* Ta2NbB4 (No. 1): r2SCAN+rVV10 density of states within about 0.4 eV of the Fermi level 0.267 states/eV per atom
* CdCl2-type CoCl2 (No. 166): r2SCAN+SOC magnetic moment 1.0 μB per atom
* ScNi2Al2 (No. 129): r²SCAN density of states within about 0.2 eV of the Fermi level 0.588 states/eV per atom
* Ti4CoZn3 (No. 123), (110) face, 6.4 Å film: PET-OMat-S (machine-learned potential) surface energy 1.7 J/m²
* CaBi2O4 (C2/m), Sb substituting for Bi, 1 in 8: HSE calculated widest gap near the Fermi level 2.766 eV, calculated gap between filled and empty levels 2.766 eV
* ScSnO2 (R-3m), As substituting for Sn, 1 in 7: r²SCAN density of states within about 0.4 eV of the Fermi level 0.130 states/eV per atom
* ThSi2-type YSi2 (No. 141), Re_Si center, 1 in 20: GGA-PBEsol substitution energy 0.4 eV
* Mg3Cd3Zn2O8 (No. 38), v_Mg^{×} center (site 2 of 3), 32-atom cell: r²SCAN (remark: doubtful) net spin moment of the cell 1.92 μB, largest spin moment on one atom 0.247 μB